{"compound": "SnPtS4 (tin platinum sulfide)", "space_group": "P2/m", "method": "r²SCAN+D3(BJ)", "electron band mass [m₀]": 0.50}
{"compound": "Y2PF3", "space_group": "Cmmm", "system": "at 4 gigapascals", "method": "GLLB-SC", "electron band mass [m₀]": 1.01}
{"compound": "ScCu2InO4 (scandium copper indium oxide)", "space_group": "C2/m", "method": "GGA-PBEsol", "electron band mass [m₀]": 0.51}
{"compound": "Mg2Zn3Se2Te3", "space_group": "R3m", "method": "PBEsol+U", "electron band mass [m₀]": 0.12}
{"compound": "KNaTiO3 (potassium sodium titanium oxide)", "space_group": "C2/c", "method": "GGA-PBEsol", "remark": "doubtful", "electron band mass [m₀]": 3.36}
{"compound": "HfZrGe2O8", "space_group": "C2/m", "method": "GGA-PBE", "electron band mass [m₀]": 0.34}
{"compound": "LiScS2 (lithium scandium sulfide)", "space_group": "R3m", "method": "GGA-PBE", "electron band mass [m₀]": 1.83}
{"compound": "Zn3S2Se", "space_group": "P3m1", "system": "at 6 gigapascals", "method": "rSCAN", "electron band mass [m₀]": 0.19}